DFT results

With HSE12, we obtain for a neutral Nb vacancy (site 1 of 2) in Nb<sub>3</sub>Sr<sub>4</sub>O<sub>10</sub> in I4/mmm, no. 139 (34-atom supercell) a mean density of states in a window of roughly ±0.4 eV centred on E<sub>F</sub> of 0.035 states/eV per atom.
Calculations on a neutral Mo vacancy in ordered W<sub>0.75</sub>Mo<sub>0.25</sub>C in P-6m2, no. 187 (32-atom supercell) with r²SCAN yield a mean density of states in a window of roughly ±0.4 eV centred on E<sub>F</sub> of 0.210 states/eV per atom.
With HSE06, we obtain for Ti5Ge3 in Fmmm a mean density of states in a window of roughly ±0.4 eV centred on E<sub>F</sub> of 0.750 states/eV per atom.
Calculations on a neutral Cr vacancy in Ir<sub>5</sub>Cr in Amm2, no. 38 (36-atom supercell) with HSE06 yield a mean density of states in a window of roughly ±0.4 eV centred on E<sub>F</sub> of 0.689 states/eV per atom.
Calculations on PbMo<sub>7</sub>Nb<sub>4</sub>Ti<sub>4</sub> in Immm, no. 71 (near pair) with HSE06 yield a mean density of states in a window of roughly ±0.4 eV centred on E<sub>F</sub> of 0.790 states/eV per atom.
Calculations on a vanadium-for-Nb substitution (site 2 of 3) in SnNb<sub>5</sub>Ge<sub>2</sub> in Fmmm, no. 69 (1 out of 20) with r²SCAN yield a mean density of states in a window of roughly ±0.4 eV centred on E<sub>F</sub> of 0.440 states/eV per atom.
With WC, we obtain for a neutral Co vacancy in CoScP in P31m, no. 157 (27-atom supercell) a mean density of states in a window of roughly ±0.4 eV centred on E<sub>F</sub> of 0.577 states/eV per atom and a spin polarization ratio near the Fermi energy of -3.46 %.
Calculations on Ga substituting for Al in Pt4Pd3Al in C2/m (1 in 4) with r2SCAN+SOC yield a mean density of states in a window of roughly ±0.4 eV centred on E<sub>F</sub> of 0.909 states/eV per atom.
With HSE06, we obtain for a neutral Sc vacancy (next to 8 Pd and 6 Sc) in Pd<sub>3</sub>IrSc<sub>4</sub> in P4/mmm, no. 123 (32-atom supercell) a mean density of states in a window of roughly ±0.4 eV centred on E<sub>F</sub> of 0.438 states/eV per atom.
With r²SCAN, we obtain for a P-for-B substitution in Ru<sub>5</sub>Nb<sub>3</sub>B<sub>2</sub> in P4/mbm, no. 127 (1 out of 8) a mean density of states in a window of roughly ±0.4 eV centred on E<sub>F</sub> of 0.410 states/eV per atom.
Calculations on Ru<sub>5</sub>Cr in Cm, no. 8 with r²SCAN yield a mean density of states in a window of roughly ±0.4 eV centred on E<sub>F</sub> of 0.876 states/eV per atom.
With HSE06, we obtain for a neutral La vacancy in La2FePdO6 in R-3 (30-atom cell) (remark: not the ground state) a mean density of states in a window of roughly ±0.4 eV centred on E<sub>F</sub> of 0.000 states/eV per atom, a net spin magnetic moment per cell of 15 μB and a largest single-site spin moment (m<sub>max</sub>) of 4.070 μB.
Calculations on a neutral Nb vacancy (next to 4 Nb and 12 V) in V<sub>8</sub>Nb<sub>3</sub>Zr in P3m1, no. 156 (36-atom supercell) with HSE06 yield a mean density of states in a window of roughly ±0.4 eV centred on E<sub>F</sub> of 0.891 states/eV per atom.
Calculations on ZnCu<sub>5</sub>Sc<sub>6</sub> in Cmmm, no. 65 with SOGGA yield a mean density of states in a window of roughly ±0.4 eV centred on E<sub>F</sub> of 0.863 states/eV per atom.
With r²SCAN, we obtain for an Au-for-Al substitution (next to 10 Al and 2 Mo) in Al<sub>5</sub>Mo in C2/c, no. 15 (1 out of 30) a mean density of states in a window of roughly ±0.4 eV centred on E<sub>F</sub> of 0.195 states/eV per atom.
Calculations on a neutral Y vacancy (next to 1 Ga and 7 Zn) in GaZn<sub>3</sub>Y<sub>4</sub> in R-3m, no. 166 (32-atom supercell) with r2SCAN+rVV10 yield a mean density of states in a window of roughly ±0.4 eV centred on E<sub>F</sub> of 0.734 states/eV per atom.